DFT results

| formula | space group | case | method | remark | result |
|---|---|---|---|---|---|
| hydroxylated wurtzite ZnO(0001) surface with 5.6 OH per nm² in bridge sites | - | O atom (in CH4GaO; bonded to H and Ga, and to Zn of the surface) of the adsorbed product of the step O-GaMe2* + H2O → O-GaMe(OH)* + CH4 (earlier: GaMe3 binds at O-H and loses Me as CH4), coverage 0.92 per nm² | r²SCAN ΔSCF on r²SCAN+rVV10 geometries | not checked against measurements; the slab has an unscreened polarization field; the product may have lower forms | XPS chemical shift of O 1s vs. O bonded to 2 H in H₂O(g) -4.85 eV; initial-state contribution to the O 1s core-level shift relative to O bonded to 2 H in gas-phase H₂O -1.53 eV; screening contribution to the O 1s binding energy shift with respect to O bound to 2 H atoms in gaseous H₂O -3.32 eV |
| substrate-free Hf₀.₅Zr₀.₅O₂ film 6 cation layers thick, cut parallel to the (1̄11) plane of the monoclinic P21/c crystal | - | Hf and Zr in alternate planes, with 2 H2O taken up on each face, doped with 2 Gd for Hf and 1 O vacancy per 44 Å² cell, dopants in the middle layers | r²SCAN on r²SCAN+rVV10 geometries | not checked against measurements | E_sol (from bixbyite Gd₂O₃, releasing m-HfO₂) 0.753 eV per Gd |
| a-SiO₂ carrying 2.1 trimethylsilyloxy groups and 2.1 OH per square nanometre | - | surface C atom (bonded to 3 H, and to C of the adsorbate; 0.1 Å below the adsorbate-free surface's top heavy atom) beside reacted acetylacetone (enol) (turned into C6H11O2 (with CH3 from the slab, on Si)), coverage 0.69 per nm² | HSE06 ΔSCF on r²SCAN+rVV10 geometries | its lab check passed, but had no case like this; one small patch, and a learned potential made the glass; the surface is metastable, as it has a lower form; other products may be lower | C 1s BE (vs. E_vac of the adsorbate-free surface, one-point calibration to experiment) 289.47 eV |
| MoN | No. 62 | one Ar atom captured by the Mo monovacancy, Ar next to 6 N and 8 Mo, including the vacancy's formation, Ar taken from Ar gas, removed Mo referred to the pure element | r2SCAN | not checked against measurements; the defect's cell may have distorted, which slightly raises its energy | heat of solution without zero-point correction 8.27 eV; heat of solution with zero-point correction 8.33 eV |
| bare MgO(100) | - | C atom (in a molecule with no bond to the surface; bonded to 3 C and Ru; one of 2 alike) of intact adsorbed Ru(EtCp)2, coverage 0.71 per nm² | PBEsol ΔSCF on r²SCAN+rVV10 geometries | its lab check passed, but had no case like this | C 1s BE (vs. E_vac of the adsorbate-free surface, one-point calibration to experiment) 289.43 eV |
| wurtzite AlN | - | As substituting for Al, net spin 0 μB at charge 0 and 1 μB at charge -1 | HSE06 | one charge is never the lowest (negative U); such values missed their lab check | E(q = 0, R_eq of q = -1) − E(q = 0, R_eq of q = 0) 1.59 eV; Huang–Rhys factor S for relaxation in charge state 0 from the geometry of charge state -1 35; effective vibrational quantum ħΩ at charge 0 along the generalized coordinate Q between charge states 0 and -1 42 meV; E(q = -1, R_eq of q = 0) − E(q = -1, R_eq of q = -1) 1.42 eV; Huang–Rhys factor S for relaxation in charge state -1 from the geometry of charge state 0 42; effective vibrational quantum ħΩ at charge -1 along the generalized coordinate Q between charge states 0 and -1 30 meV |
| MoSe₂ (2H polytype, P63/mmc) containing 6.7×10²⁰ Os atoms per cm³ on 4.17% of its Mo lattice sites | - | bulk layered crystal, periodic array of neutral dopants, at the undoped r2SCAN+rVV10 lattice, site symmetry mm2, no spin-orbit coupling | HSE06 on r²SCAN+rVV10 geometries | not checked against measurements; another form is close in energy, and other methods may prefer it | height of the conduction valley at 0.25 of the K-to-H distance above the conduction band minimum in the pristine host 0.170 eV; shift on doping of the conduction valley located 0.25 of the way from K to H relative to the conduction band minimum 0.036 eV; valence-band maximum minus the K valence-valley energy, undoped host 0.272 eV; change on doping in the depth of the valence valley at K below the valence band edge -0.021 eV |
| anatase TiO₂ | - | Ag at an interstitial site, in the lowest form on its migration path | r2SCAN | not checked against measurements | lowest of the three principal elastic dipole components, charge +1, Fermi level pinned to the VBM (positive = lattice dilation) 10.3 eV; intermediate principal value of the elastic dipole tensor (positive = expansive) for charge state +1, Fermi level at the VBM 13.9 eV; elastic dipole tensor, max. principal value (q = +1, E_F at VBM, > 0 for expansion) 13.9 eV |
| bare ruthenium (0001) substrate | - | band of the rock of CH3 bonded to Ru and Si (the 3rd highest in wavenumber of 3 such; 2 modes per cell) at the reacting site before the step SiMe3* → SiMe2* + Me* (earlier: SiMe3(NMe2) dissociates at its bond to NMe2), 1.0 nm² cell | rev-vdW-DF2 | such values missed their lab check in r2SCAN+rVV10 | mean harmonic wavenumber weighted by IR intensity 683 1/cm |
| TiSi | No. 62 | free-standing (010) slab, 1.45 nm thick,, 8 atomic layers | r2SCAN | this method missed its lab check on elements' work functions | work function Φ 3.95 eV |
| amorphous In-Ga oxide (In:Ga = 2:1) | - | O atom (bonded to 1 In and 2 Ga; to 2 In and 2 Ga without the defect; 1.74 Å from the defect) at interstitial H (charge -1; as a hydroxyl; nearest metals In at 2.4 Å, Ga at 2.4 Å, In at 2.6 Å, In at 2.6 Å and In at 3.1 Å) | LAK on r²SCAN geometries | such values missed their lab check; a learned potential made the glass; metals trap two of the electrons, and in HSE06 such forms are almost never as stable as charge +1; includes a lasting rearrangement of the glass | C_Q (e²qQ/h) of ¹⁷O 3.06 MHz |
| amorphous indium gallium zinc oxide with an atomic ratio of In:Ga:Zn = 2:3:1 | - | O atom (neighbours Ga at 1.82 Å (which has 4 O), Ga at 1.85 Å (5 O), Zn at 1.94 Å (4 O)), defect-free, quenched sample 3, 1 eV broadening, energy scale calibrated to ZnO's measured peak | r²SCAN with half a core hole | such values missed their lab check; a learned potential made the glass | oxygen K-edge photoabsorption onset (defined by σ reaching 0.25 Mb) 533.17 eV; normalized first moment of the O K-edge XAS spectrum over 528–548 eV 539.16 eV; O K-edge XAS peak position (1st of 4 peaks) 535.7 eV; O K-edge XAS peak position (peak 2 of 4) 537.9 eV; hν at O K-edge XAS peak 3 of 4 544.2 eV; X-ray absorption peak energy E_p (O K edge, 4th of 4 peaks) 546.4 eV |
| N on O's site with added F near the interface of amorphous SiO2 on amorphous InGaZnO4 | - | 6.5 Å into the amorphous InGaZnO4 from interface 1 | HSE06 | one site in one model; includes a wider rearrangement of the stack; a lower state of another sort isn't counted; an unsure charge correction; not checked against measurements | E_b (positive if bound) vs. interstitial F 5.1 Å into amorphous InGaZnO₄, E_F at mid-gap of amorphous InGaZnO₄ 0.87 eV |
| cassiterite (SnO₂) | - | Zn substituting for Sn, charge -1, spin 1/2, about Cs symmetry, nucleus: Sn with 6 O at 2.01 to 2.08 Å, 4.69 Å from the atom with the most spin | PBEsol on HSE06 geometries | - | net unpaired spin inside the atomic Voronoi polyhedron -0.001 electrons |
| Ta₂C | No. 164 | Ir substituting for Ta, rich limits set by the pure elements or spontaneous vacancies, ignoring other compounds | RPBE on r²SCAN geometries | not checked against measurements | Ir impurity formation energy in the Ta-rich limit, referenced to bulk Ir 1.81 eV; Ir impurity formation energy in the C-rich limit, referenced to bulk Ir 0.82 eV |
| Ge dangling bond back-bonded to three Ge atoms near the GeO₂/Ge(001) interface | - | 1.5 Å into the Ge from interface 2, total charge 0, reaction: Ge-H + H′2 → Ge-H′ + HH′ | r²SCAN + harmonic transition-state theory | one path at one site in one model; only H's modes are counted; no tunnelling; not checked against measurements | factor by which the forward reaction is faster with hydrogen than with deuterium at 125 °C 2.5; factor by which the forward reaction is faster with hydrogen than with deuterium at 400 °C 2.3; kinetic isotope effect on the reverse rate constant, k_H/k_D, at 125 °C 2.6; kinetic isotope effect on the reverse rate constant, k_H/k_D, at 400 °C 2.3 |
| clean m-HfO₂(001) | - | C atom (in C3H7O; bonded to H, O and 2 C) of reacted iPrOH (split into C3H7O (on Hf) and H (on O)), coverage 0.95 per nm² | r²SCAN on r²SCAN+rVV10 geometries | the surface is metastable, as it has a lower form; other products may be lower | ground-state q_Bader(C) 0.52 e; Bader charge on C in the core-hole state, including the charge of the hole -0.56 e; core-hole-induced increase in the adsorbate's Bader electron count (overestimates CT) 0.16 |
| TaC | No. 225 | free-standing (100) slab, 0.89 nm thick,, 4 atomic layers, 300 K, current along [001] | RPBE on rescaled r²SCAN geometries | not checked against measurements | width-normalised Sharvin conductance G_Sh/W 10.3 G₀/nm; ballistic conductance normalised to cross-sectional area 0.886 ×10¹⁵ S/m²; ballistic G/A as a fraction of the bulk value 0.955; conductivity normalised by its bulk value at the same constant τ 0.823 |
| HfZrO4 | Pc | W on Hf's site, polar orthorhombic phase, Hf and Zr in alternate (001) planes, charge 0, spin 1, about C1 symmetry | PBEsol on HSE06 geometries | - | integrated spin density summed over all Hf sites 0.05 electrons; integrated spin density summed over all O sites 0.47 electrons; integrated spin density summed over all W sites 1.38 electrons; integrated spin density summed over all Zr sites 0.10 electrons |
| a shorted capacitor of polar (Pca21) Hf0.5Zr0.5O2 (111) between Ru(0001) electrodes | - | 6 cation planes thick, ordered alloy, hcp Ru strained to fit the film, abrupt single-domain model, polarization counted from cubic fluorite, with Nb in place of the metal of the electrode's first plane at its top interface, at the bottom electrode | PBEsol with a finer k-mesh on r²SCAN+rVV10 geometries | the same calculation in r2SCAN+rVV10 missed its lab check; includes any change in the interface's bonding | electron barrier with polarization pointing away from the electrode minus that with it pointing toward the electrode -0.22 eV |
| adsorbed AsH₃ on bare Ta(110) | - | coverage 0.81 per nm², reacted: split into As (on Ta) and 3 × H (on Ta), 3 As-H bonds opened | rev-vdW-DF2 | - | shortest As(adsorbate)-Ta(surface) bond length 2.55 Å |
| Sn on the Si site at the (011) twin boundary in MnP-type NiSi | - | substituting for Si 0.9 Å from the boundary plane, one solute atom per 0.66 nm² | r2SCAN | not checked against measurements | E_seg relative to a substitutional site in bulk NiSi (negative if bound) -0.15 eV |
| beta-Si₃N₄ | - | C substituting for Si complexed with Ti substituting for Si, net spin 1 μB at charge -1 and 0 μB at charge -2, in a metastable form at charge -1 | HSE06 + one-dimensional multiphonon theory | the spin is unsure; a lower electronic state was found; from an extrapolated curve; other routes probably dominate; such values missed their lab check badly, and real capture can be far faster | direct NMP hole capture cross section, 300 K, charge state -2 1.4e-20 cm²; direct NMP hole capture cross section, 150 K, charge state -2 1.5e-20 cm²; direct NMP hole capture cross section, 450 K, charge state -2 2.5e-20 cm²; C_p (300 K, direct multiphonon capture, defect charge q = -2 before capture) 1.6e-13 cm³/s; activation energy of the hole capture cross section near 300 K for charge state -2 0.02 eV |
| interstitial H in amorphous In2O3 (in cells of 150 atoms) | - | charge -1, as a hydroxyl whose O is bonded to In at 2.10 Å, In at 2.33 Å, with the next O 1.84 Å from H | r2SCAN | a learned potential made the glass; this method's wavenumbers just missed their lab check | harmonic O-H stretching frequency 3467 1/cm; O–H distance 0.979 Å; H Bader charge 0.58 e |